{"compound": "tetragonal AgCuCdSnSe2S2", "space_group": "No. 81", "system": "2 + 2 superlattice", "method": "HSE06", "photon energy at which the absorption coefficient reaches 10 μm⁻¹ [eV]": 1.792, "R(589 nm) [%]": 28.55, "index of refraction at 589 nm": 2.963, "Im(ñ) at 589 nm": 0.939, "index of refraction at 193 nm": 2.587, "Im(ñ) at 193 nm": 1.561}
{"compound": "monoclinic CuPtCo2O4", "space_group": "No. 10", "system": "1 + 1 superlattice", "method": "vdW-DF3-opt2", "mean density of states in a window of roughly ±0.4 eV centred on E_F [states/eV per atom]": 0.367}
{"compound": "orthorhombic IrIn2Sn2", "space_group": "No. 41", "system": "1 + 1 superlattice", "method": "PET-MAD-S 1.6 (machine-learned potential)", "volume per atom [Å³ per atom]": 24.2}
{"compound": "PdPtB", "space_group": "P2/m", "system": "2 + 2 superlattice", "method": "r²SCAN", "mean interatomic distance between palladium and its 3 nearest neighbouring atoms [angstrom]": 2.158, "mean interatomic distance between platinum and its 3 nearest neighbouring atoms [angstrom]": 2.123}
{"compound": "chromium sulfide chloride (CrSCl)", "system": "atomically thin sheet, two layers, turned 180°, Cl over Cl", "method": "HSE06", "remark": "doubtful", "E_vac − E_VBM [eV]": 7.87}
{"compound": "tetragonal ordered Sn0.5Si0.5O2", "space_group": "No. 119", "method": "PBEsol", "G_Hill [GPa]": 70.99, "isotropic Young's modulus in the Voigt–Reuss–Hill (VRH) scheme [GPa]": 189.1, "single-crystal elastic constant C11 [GPa]": 294.1, "single-crystal elastic constant C12 [GPa]": 117.3, "single-crystal elastic constant C13 [GPa]": 145.7, "single-crystal elastic constant C33 [GPa]": 282.4}
{"compound": "SnPbO2", "space_group": "P21/m", "system": "2 + 2 superlattice", "method": "r2SCAN+D3(BJ)", "mean interatomic distance between tin and its 4 nearest neighbouring atoms [angstrom]": 2.196, "mean interatomic distance between lead and its 4 nearest neighbouring atoms [angstrom]": 2.349}
{"compound": "rhombohedral Nb2Cd3Ir3", "space_group": "No. 166", "system": "2 + 2 superlattice", "method": "r²SCAN", "crystal density [g/cm3]": 13.42, "avg. NN distance r_NN [angstrom]": 2.726, "unit-cell edge length a [angstrom]": 5.746, "c-axis length [angstrom]": 28.55, "mean interatomic distance between iridium and its 12 nearest neighbouring atoms [angstrom]": 2.831, "mean interatomic distance between cadmium and its 12 nearest neighbouring atoms [angstrom]": 2.948}
{"compound": "LiNaTaNbSe6", "space_group": "Amm2", "system": "2 + 2 superlattice", "method": "AM05", "electron effective mass [m₀]": 0.90}
{"compound": "monoclinic Cu2AlGaO4", "space_group": "No. 10", "system": "1 + 1 superlattice", "method": "r²SCAN", "E_f [eV per atom]": -1.89}
{"compound": "rhombohedral CsRhS2", "space_group": "No. 166", "method": "r²SCAN", "hole conductivity effective mass (directional harmonic mean) [m₀]": 1.050}
{"compound": "monoclinic BaCaZn2Bi2H2", "space_group": "No. 6", "system": "1 + 1 superlattice", "method": "PET-OMAD-S+D3(BJ) (machine-learned potential)", "volume per atom [Å³ per atom]": 20.8}
{"compound": "TaNbS4", "space_group": "P-3m1", "system": "2 + 2 superlattice", "method": "r²SCAN", "mean density of states in a window of roughly ±0.4 eV centred on E_F [states/eV per atom]": 0.488}
{"compound": "tetragonal Rb2MnBr2Cl2", "space_group": "No. 139", "system": "1 + 1 superlattice", "method": "PBEsol", "remark": "not the ground state", "bulk modulus B_0 [GPa]": 21}
{"compound": "orthorhombic Rh4Co2Al3Pt3", "space_group": "No. 65", "system": "1 + 1 superlattice", "method": "SevenNet-l3i5 (machine-learned potential)", "E_f [eV per atom]": -0.45}
{"compound": "rhombohedral Ca2Co3Pb", "space_group": "No. 166", "method": "BEEF-vdW", "mean density of states in a window of roughly ±0.4 eV centred on E_F [states/eV per atom]": 1.051, "spin polarisation in the vicinity of the Fermi level [%]": -54.15, "maximum local spin moment [Bohr magnetons]": 1.335}